formula; space group; case; functional; result
monoclinic KAgZn₃O₄; Cm; -; hybrid DFT (HSE06); cell volume per atom 13.7 Å³/atom
orthorhombic Si₂Ge₃C; Imm2; -; DFT (PBEsol); "Vickers hardness predicted by an empirical model 10.46 GPa; aggregate compressional wave velocity VP 6.567 km/s; polycrystalline transverse sound velocity 3.943 km/s; ΘD (elastic) 497.6 K"
Mg4NiRh; Cmmm; -2% biaxial strain in the (010) plane; DFT (PBEsol); calculated bandgap energy 0.00 eV
monoclinic Pd₂PtSn₄; C2/m; -; MACE-MPA-0 (machine-learned potential); "polycrystalline transverse sound velocity 1.730 km/s; ΘD (elastic) 209.3 K"